DFT results

crystal, symmetry, system, measured, theory, result
SnMo2ZrTe8, P2/m, at 4 GPa, -, rev-vdW-DF2, D(E) averaged from about 0.4 eV below to about 0.4 eV above E_F 0.636 states/eV per atom
Mn2Hf3Si4, C2/m, +1.5% biaxial strain in the (001) plane, -, DFT (r2SCAN), largest Mn–ligand distance in the first coordination shell 2.345 Å; out-of-plane strain ε_⊥ for the (001) orientation -0.862 %
AlScO3, P6_3/mmc, -, -, MACE-MPA-0 (machine-learned potential), E_f -3.03 eV atom⁻¹
GaLaB2O6, R-3, -, -, DFT (r2SCAN), E_f -2.87 eV atom⁻¹
Si2HCl5, P2_1/c, at 1 GPa, -, r2SCAN+D3(BJ), unit cell dimension a 6.961 Å; lattice parameter b 12.07 Å; cell parameter along the c axis 9.420 Å; mass density 2.055 g cm⁻³; mean NN distance 1.894 Å; min. Cl–1NN distance 2.032 Å
AlGaCaSe3Te, P1, -, -, DFT (r2SCAN), volume per atom 29.4 Å³/atom
Ni2OCl2, I41/amd, -, -, hybrid DFT (HSE06), calculated bandgap 2.92 eV
Co3RuNb2, R-3m, -, -, DFT (r2SCAN), unit cell dimension a 4.768 Å; cell parameter along the c axis 12.03 Å; mass density 9.749 g cm⁻³; mean NN distance 2.530 Å
MoW3O12, I4mm, +1.2% uniaxial strain along [100], -, DFT (r2SCAN), strong optical absorption onset E_onset at 10 μm⁻¹ 2.094 eV; R at 589 nm 24.87 %; index of refraction at 589 nm 2.902; index of refraction at 193 nm 1.397; Im(ñ) at 193 nm 0.889
MnFe3Pd3Ni, Pmm2, +2.4% biaxial strain in the (001) plane, -, vdW-DF-cx, electron spin polarization in an energy window around E_F -58.62 %; maximum spin magnetic moment on a single atom 3.575 Bohr magnetons
Cu2AlGaSe4, I-4, -, "CuAl0.5Ga0.5Se2 (alloy): band gap 2.21 eV (single crystal, 10 K, from A exciton series, wavelength-modulated reflectivity)", hybrid DFT (HSE06), calculated bandgap 1.82 eV
Sn3CdS3Se, R3m, on the lattice of CdPb3S3Se, -, hybrid DFT (HSE06), calculated bandgap 0.95 eV
C6H8N2O2, P21/c, at 2 GPa, -, HSE06+D3, calculated minimum direct energy gap 3.255 eV
WNbSe5, P2_1/m, +0.8% biaxial strain in the (100) plane, -, rev-vdW-DF2, volume per atom 21.9 Å³/atom
CdZnSi2As4, I-4, -, -, r2SCANh, calculated minimum direct energy gap 1.849 eV
Ti3Ni2Cu, P-3m1, -, -, r2SCAN+rVV10, D(E) averaged from about 0.2 eV below to about 0.2 eV above E_F 1.176 states/eV per atom